compound; case; theory; remark; result
aminated m-HfO2(001) (bridging NH2: 3.8 nm⁻², bridging OH: 3.8 nm⁻²); "band of the O-H stretch of hydrogen-bonded OH bonded to two Hf (the lower in wavenumber of 2 such; one mode per cell) at the reacting site after the step N-H* + HfCl4 → N-HfCl3* + HCl, simulation cell of 1.1 nm²"; rev-vdW-DF2; "such values missed their lab check in r2SCAN+rVV10; the product may have lower forms"; harmonic vibrational frequency 2638 cm^-1
GaN; defect pair of a S atom occupying a N lattice site and a Ca atom occupying a Ga lattice site (SN–CaGa), charge 0, C3v symmetry, local vibrational mode: the highest of 2, 2-fold degenerate, in a phonon gap; DFT-r2SCAN; its lab check passed, but had no case like this; "harmonic frequency 415 cm^-1; harmonic vibrational wavenumber after ³²S → ³⁴S isotopic substitution at the S atom of the defect 407 cm^-1"
(101) surface of α-cristobalite SiO2 with 4.9 Q³ silanols/nm²; "band of the O-H stretch of hydrogen-bonded OH bonded to Si (the higher in wavenumber of 2 such; one mode per cell) at the reacting site after the step Hf-O-H* + AlMe3 → Hf-O-AlMe2* + CH4 (earlier: HfCl4 binds at O-H and loses Cl as HCl, then H2O replaces the grafted group's Cl with OH, releasing HCl (three times)), simulation cell of 1.6 nm²"; r²SCAN+rVV10; "such values missed their lab check in r2SCAN+rVV10; the product may have lower forms"; "harmonic vibrational frequency 3535 cm^-1; harmonic frequency ω of the deuterated analog (D for H) 2579 cm^-1"
adsorbate-free Mo(110); "band of the C-H stretch of CH3 bonded to N (the lower in wavenumber of 2 such; 2 modes per cell) at the reacting site before the step NMe2* → MeN=CH2* + H* (earlier: NMe2 is adsorbed alone), simulation cell of 1.1 nm²"; rev-vdW-DF2; such values missed their lab check in r2SCAN+rVV10; intensity-weighted ⟨ν̃_harm⟩ 2781 cm^-1